With r2SCAN, we obtain for ordered AgGaS0.5Te1.5 (space group C2) a computed band-gap energy of 0.90 eV.